amorphous HfO2 with 6.7 OH per nm², reaction C6H6N* + H* → aniline at a full inhibitor layer of aniline (bound by aniline + OH* → C6H6N* + H2O; 4.2 per nm²), 1.19 nm² cell by transition-state theory on optB88-vdW//r2SCAN+rVV10 (remark: r2SCAN+rVV10 missed its lab check on layers' densities and losses; a higher saddle may lie on the way; an unconfirmed saddle; one patch of a glass that a learned potential made; other bonds change too; the loss may only thin the layer; with estimated vibrations) → log10(net TOF / s⁻¹) at 150 °C, without competing reactions 0.9, log10(net TOF / s⁻¹) at 250 °C, without competing reactions 4.2, log10(net TOF / s⁻¹) at 350 °C, without competing reactions 6.4, log10(net TOF / s⁻¹) at 450 °C, without competing reactions 7.9
CHCHCHCHCH adsorption on Ni-terminated δ-Ni2Si(100), axes ordered b < a < c by optB88-vdW//rev-vdW-DF2 (remark: the same calculation in rev-vdW-DF2 missed its lab check) → E_f (vs. CH4(g), H2(g)) 5.43 eV
molybdenum phosphide [P-6m2], Co_P center by r2SCAN (remark: not checked against measurements) → defect formation energy of dissolved Co, chemical potentials fixed by bulk Co and bulk P 3.24 eV
4H-SiC(11-20):H surface, neutral Ge atom on Si's site, slab area 1.07 nm² per cell by r2SCAN+rVV10 → mean length of the Ge atom's bonds to the host (in the top atomic layer) 1.96 Å, mean length of the Ge atom's bonds to the host (in the second atomic layer) 1.96 Å, mean length of the Ge atom's bonds to the host (in the third atomic layer) 1.96 Å, mean length of the Ge atom's bonds to the host (in the fourth atomic layer) 1.96 Å, mean length of the Ge atom's bonds to the host (in the fifth atomic layer) 1.96 Å
gas-phase reaction HCN → CN + H by a collision-limit estimate on r2SCAN-D4//PBE0-D3(BJ) with Lindemann falloff (remark: not checked against measurements) → log10 of an upper bound on the rate constant in s⁻¹ at 300 °C, in 100 Pa of N2 -36.9
quartz (silica) [P3221], As_Si–As_Si complex, charge +1, spin 1/2, about C1 symmetry, nucleus: As with 4 O at 1.71 to 2.00 Å, part of the defect and with the most spin by HSE06 (remark: this charge is never the stable one; the isotropic part lacks core polarization; in a test radical the isotropic part was over 25% off the all-electron value) → ⁷⁵As isotropic hfcc 4357 MHz, ⁷⁵As anisotropic hyperfine constant b (A∥ = a + 2b) 90.6 MHz
In2O3 (amorphous), O atom (bonded to 4 In; 2.75 Å from the defect) at an O vacancy (charge 0; the missing O was bonded to 4 In; nearest metals In at 1.8 Å, In at 2.2 Å, In at 2.9 Å, In at 3.0 Å and In at 3.1 Å) by LAK on r2SCAN geometries (remark: such values missed their lab check; a learned potential made the glass; it may ionize in a larger cell; includes a lasting rearrangement of the glass) → C_Q (e²qQ/h) of ¹⁷O -1.68 MHz
reaction MoO(acac)2(OH)* → MoO2(acac)2* + H* on Mo(321), acac: acetylacetonate by harmonic transition-state theory on RPBE//rev-vdW-DF2 → log10 of the forward rate constant in s⁻¹ at 200 °C 9.7, log10 of the forward rate constant in s⁻¹ at 300 °C 10.3, log10 of the forward rate constant in s⁻¹ at 400 °C 10.8
an isolated pair of neutral Cs and Os atoms, lowest electronic state found, head-on collision, by centre-of-mass energy by scalar-relativistic r2SCAN (remark: not checked against measurements; lacks spin-orbit coupling, which matters here) → minimum approach distance at an energy of 1 eV 2.112 Å, minimum approach distance at an energy of 3 eV 1.960 Å, minimum approach distance at an energy of 10 eV 1.762 Å, minimum approach distance at an energy of 30 eV 1.541 Å, minimum approach distance at an energy of 100 eV 1.270 Å
removal of one fluorine atom from an isolated InF3 molecule to leave InF2 by ωB97M-V//ωB97X-D3(BJ) (remark: not checked against measurements) → BDE(0 K) 4.35 eV
InGaZnO4 (amorphous), Ga atom (bonded to 5 O; to 4 O without the defect; 2.45 Å from the defect) at interstitial H (charge -1; as a hydroxyl; nearest metals Ga at 2.4 Å, Ga at 2.4 Å, Zn at 2.6 Å, Zn at 3.1 Å and Zn at 3.1 Å) by r2SCAN (remark: not checked against measurements; a learned potential made the glass; metals trap two of the electrons, and in HSE06 such forms are almost never as stable as charge +1; includes a lasting rearrangement of the glass; without the cell's charged background, about 0.2 eV higher per unit of positive charge; with the core hole its sign may differ) → initial-state gallium 1s core-electron binding energy minus its mean value in the film without defects -0.41 eV, defect-induced initial-state shift in the Ga 1s binding energy of the same atom -0.51 eV
cubic BAs [F-43m], Sb on B's site, charge +1, 1 unpaired electron, no free-carrier scattering, 1e20 defects/cm³ by r2SCAN + T-matrix and Boltzmann transport (remark: this method missed its lab check on dopants that give free carriers; leaves out scattering by the defect's spin or reorientation) → suppression of the phonon thermal conductivity at room temperature 92 %, additional thermal resistivity at room temperature 8.4 m K/kW